Calculated properties

binary-encounter-Bethe (BEB) theory on Hartree-Fock orbitals with an ωB97M-V threshold predicts that gaseous AlF3 (name: aluminium trifluoride) (remark: not checked against measurements; its ionization threshold is unsure) has a σ_ion (total, electron impact, 15 eV) of 0.00395 Å², a σ_ion (total, electron impact, 20 eV) of 0.383 Å², a σ_ion (total, electron impact, 30 eV) of 1.95 Å², a σ_ion (total, electron impact, 50 eV) of 3.68 Å², a σ_ion (total, electron impact, 70 eV) of 4.47 Å² and a σ_ion (total, electron impact, 100 eV) of 4.87 Å².

binary-encounter-Bethe (BEB) theory on Hartree-Fock orbitals with an ωB97M-V threshold predicts that gaseous C2H6 (name: ethane) (remark: not checked against measurements) has a σ_ion (total, electron impact, 15 eV) of 0.518 Å², a σ_ion (total, electron impact, 20 eV) of 1.91 Å², a σ_ion (total, electron impact, 30 eV) of 4.01 Å², a σ_ion (total, electron impact, 50 eV) of 5.76 Å², a σ_ion (total, electron impact, 70 eV) of 6.12 Å² and a σ_ion (total, electron impact, 100 eV) of 5.95 Å².

binary-encounter-Bethe (BEB) theory on Hartree-Fock orbitals with an ωB97M-V threshold gives gaseous NbF2Cl3 (name: trichlorodifluoroniobium) (remark: not checked against measurements; Hartree-Fock's electronic state may differ from DFT's) a σ_ion (total, electron impact, 15 eV) of 0.604 Å², a σ_ion (total, electron impact, 20 eV) of 3.30 Å², a σ_ion (total, electron impact, 30 eV) of 7.80 Å², a σ_ion (total, electron impact, 50 eV) of 11.9 Å², a σ_ion (total, electron impact, 70 eV) of 13.1 Å² and a σ_ion (total, electron impact, 100 eV) of 13.2 Å².

binary-encounter-Bethe (BEB) theory on Hartree-Fock orbitals with an ωB97M-V threshold gives gaseous HCN (name: hydrogen cyanide) (remark: not checked against measurements) a σ_ion (total, electron impact, 15 eV) of 0.160 Å², a σ_ion (total, electron impact, 20 eV) of 0.861 Å², a σ_ion (total, electron impact, 30 eV) of 2.00 Å², a σ_ion (total, electron impact, 50 eV) of 3.06 Å², a σ_ion (total, electron impact, 70 eV) of 3.38 Å² and a σ_ion (total, electron impact, 100 eV) of 3.39 Å².

binary-encounter-Bethe (BEB) theory on Hartree-Fock orbitals with an ωB97M-V threshold gives gaseous PdF4 (name: palladium tetrafluoride) (remark: not checked against measurements; its ionization threshold is unsure; Hartree-Fock's electronic state may differ from DFT's) a σ_ion (total, electron impact, 15 eV) of 0.0268 Å², a σ_ion (total, electron impact, 20 eV) of 0.449 Å², a σ_ion (total, electron impact, 30 eV) of 2.55 Å², a σ_ion (total, electron impact, 50 eV) of 5.17 Å², a σ_ion (total, electron impact, 70 eV) of 6.40 Å² and a σ_ion (total, electron impact, 100 eV) of 7.10 Å².

binary-encounter-Bethe (BEB) theory on Hartree-Fock orbitals with an ωB97M-V threshold gives gaseous AsOF2 (name: difluorooxoarsenic) (remark: not checked against measurements; its ionization threshold is unsure) a σ_ion (total, electron impact, 15 eV) of 0.222 Å², a σ_ion (total, electron impact, 20 eV) of 0.822 Å², a σ_ion (total, electron impact, 30 eV) of 2.61 Å², a σ_ion (total, electron impact, 50 eV) of 4.54 Å², a σ_ion (total, electron impact, 70 eV) of 5.34 Å² and a σ_ion (total, electron impact, 100 eV) of 5.67 Å².

binary-encounter-Bethe (BEB) theory on Hartree-Fock orbitals with an ωB97M-V threshold predicts that gaseous AsOF3 (name: trifluorooxoarsenic) (remark: not checked against measurements) has a σ_ion (total, electron impact, 15 eV) of 0.214 Å², a σ_ion (total, electron impact, 20 eV) of 0.806 Å², a σ_ion (total, electron impact, 30 eV) of 2.73 Å², a σ_ion (total, electron impact, 50 eV) of 5.02 Å², a σ_ion (total, electron impact, 70 eV) of 6.03 Å² and a σ_ion (total, electron impact, 100 eV) of 6.51 Å².

binary-encounter-Bethe (BEB) theory on Hartree-Fock orbitals with an ωB97M-V threshold predicts that gaseous NF (name: nitrogen monofluoride) (remark: not checked against measurements) has a σ_ion (total, electron impact, 15 eV) of 0.104 Å², a σ_ion (total, electron impact, 20 eV) of 0.371 Å², a σ_ion (total, electron impact, 30 eV) of 1.12 Å², a σ_ion (total, electron impact, 50 eV) of 2.01 Å², a σ_ion (total, electron impact, 70 eV) of 2.40 Å² and a σ_ion (total, electron impact, 100 eV) of 2.58 Å².

binary-encounter-Bethe (BEB) theory on Hartree-Fock orbitals with an ωB97M-V threshold gives gaseous GaHF2 (name: difluorohydridogallium) (remark: not checked against measurements) a σ_ion (total, electron impact, 15 eV) of 0.0972 Å², a σ_ion (total, electron impact, 20 eV) of 0.732 Å², a σ_ion (total, electron impact, 30 eV) of 2.20 Å², a σ_ion (total, electron impact, 50 eV) of 3.80 Å², a σ_ion (total, electron impact, 70 eV) of 4.50 Å² and a σ_ion (total, electron impact, 100 eV) of 4.83 Å².

binary-encounter-Bethe (BEB) theory on Hartree-Fock orbitals with an ωB97M-V threshold gives gaseous CO2 (name: carbon dioxide) (remark: not checked against measurements) a σ_ion (total, electron impact, 15 eV) of 0.0958 Å², a σ_ion (total, electron impact, 20 eV) of 0.517 Å², a σ_ion (total, electron impact, 30 eV) of 1.72 Å², a σ_ion (total, electron impact, 50 eV) of 3.02 Å², a σ_ion (total, electron impact, 70 eV) of 3.55 Å² and a σ_ion (total, electron impact, 100 eV) of 3.76 Å².

binary-encounter-Bethe (BEB) theory on Hartree-Fock orbitals with an ωB97M-V threshold gives gaseous TiF2(OH)2 (name: difluorodihydroxotitanium) (remark: not checked against measurements; Hartree-Fock's electronic state may differ from DFT's) a σ_ion (total, electron impact, 15 eV) of 0.261 Å², a σ_ion (total, electron impact, 20 eV) of 1.34 Å², a σ_ion (total, electron impact, 30 eV) of 3.90 Å², a σ_ion (total, electron impact, 50 eV) of 6.53 Å², a σ_ion (total, electron impact, 70 eV) of 7.65 Å² and a σ_ion (total, electron impact, 100 eV) of 8.16 Å².

binary-encounter-Bethe (BEB) theory on Hartree-Fock orbitals with an ωB97M-V threshold predicts that gaseous CF3CN (name: trifluoroacetonitrile) (remark: not checked against measurements) has a σ_ion (total, electron impact, 15 eV) of 0.0987 Å², a σ_ion (total, electron impact, 20 eV) of 0.758 Å², a σ_ion (total, electron impact, 30 eV) of 2.69 Å², a σ_ion (total, electron impact, 50 eV) of 5.10 Å², a σ_ion (total, electron impact, 70 eV) of 6.15 Å² and a σ_ion (total, electron impact, 100 eV) of 6.64 Å².

binary-encounter-Bethe (BEB) theory on Hartree-Fock orbitals with an ωB97M-V threshold predicts that gaseous GeMeF3 (name: trifluoro(methyl)germane) (remark: not checked against measurements) has a σ_ion (total, electron impact, 15 eV) of 0.114 Å², a σ_ion (total, electron impact, 20 eV) of 0.965 Å², a σ_ion (total, electron impact, 30 eV) of 3.49 Å², a σ_ion (total, electron impact, 50 eV) of 6.19 Å², a σ_ion (total, electron impact, 70 eV) of 7.24 Å² and a σ_ion (total, electron impact, 100 eV) of 7.64 Å².

binary-encounter-Bethe (BEB) theory on Hartree-Fock orbitals with an ωB97M-V threshold predicts that gaseous MoHF5 (name: pentafluorohydridomolybdenum) (remark: not checked against measurements; Hartree-Fock's electronic state may differ from DFT's) has a σ_ion (total, electron impact, 15 eV) of 0.101 Å², a σ_ion (total, electron impact, 20 eV) of 0.577 Å², a σ_ion (total, electron impact, 30 eV) of 3.06 Å², a σ_ion (total, electron impact, 50 eV) of 6.00 Å², a σ_ion (total, electron impact, 70 eV) of 7.39 Å² and a σ_ion (total, electron impact, 100 eV) of 8.17 Å².

binary-encounter-Bethe (BEB) theory on Hartree-Fock orbitals with an ωB97M-V threshold gives gaseous OF (name: oxygen monofluoride) (remark: not checked against measurements) a σ_ion (total, electron impact, 15 eV) of 0.0382 Å², a σ_ion (total, electron impact, 20 eV) of 0.216 Å², a σ_ion (total, electron impact, 30 eV) of 0.898 Å², a σ_ion (total, electron impact, 50 eV) of 1.77 Å², a σ_ion (total, electron impact, 70 eV) of 2.18 Å² and a σ_ion (total, electron impact, 100 eV) of 2.40 Å².

binary-encounter-Bethe (BEB) theory on Hartree-Fock orbitals with an ωB97M-V threshold predicts that gaseous TaF4(OH) (name: tetrafluoro(hydroxo)tantalum) (remark: not checked against measurements; Hartree-Fock's electronic state may differ from DFT's) has a σ_ion (total, electron impact, 15 eV) of 0.0531 Å², a σ_ion (total, electron impact, 20 eV) of 0.669 Å², a σ_ion (total, electron impact, 30 eV) of 3.27 Å², a σ_ion (total, electron impact, 50 eV) of 6.21 Å², a σ_ion (total, electron impact, 70 eV) of 7.59 Å² and a σ_ion (total, electron impact, 100 eV) of 8.33 Å².

binary-encounter-Bethe (BEB) theory on Hartree-Fock orbitals with an ωB97M-V threshold predicts that gaseous GaF2Cl (name: chlorodifluorogallium) (remark: not checked against measurements) has a σ_ion (total, electron impact, 15 eV) of 0.261 Å², a σ_ion (total, electron impact, 20 eV) of 1.42 Å², a σ_ion (total, electron impact, 30 eV) of 3.63 Å², a σ_ion (total, electron impact, 50 eV) of 5.87 Å², a σ_ion (total, electron impact, 70 eV) of 6.70 Å² and a σ_ion (total, electron impact, 100 eV) of 6.98 Å².

binary-encounter-Bethe (BEB) theory on Hartree-Fock orbitals with an ωB97M-V threshold predicts that gaseous NbOCl3 (name: trichlorooxoniobium) (remark: not checked against measurements; Hartree-Fock's electronic state may differ from DFT's) has a σ_ion (total, electron impact, 15 eV) of 0.728 Å², a σ_ion (total, electron impact, 20 eV) of 3.87 Å², a σ_ion (total, electron impact, 30 eV) of 8.25 Å², a σ_ion (total, electron impact, 50 eV) of 12.0 Å², a σ_ion (total, electron impact, 70 eV) of 13.0 Å² and a σ_ion (total, electron impact, 100 eV) of 12.9 Å².

binary-encounter-Bethe (BEB) theory on Hartree-Fock orbitals with an ωB97M-V threshold predicts that gaseous SiEtF3 (name: ethyltrifluorosilane) (remark: not checked against measurements) has a σ_ion (total, electron impact, 15 eV) of 0.315 Å², a σ_ion (total, electron impact, 20 eV) of 1.63 Å², a σ_ion (total, electron impact, 30 eV) of 4.88 Å², a σ_ion (total, electron impact, 50 eV) of 8.24 Å², a σ_ion (total, electron impact, 70 eV) of 9.44 Å² and a σ_ion (total, electron impact, 100 eV) of 9.78 Å².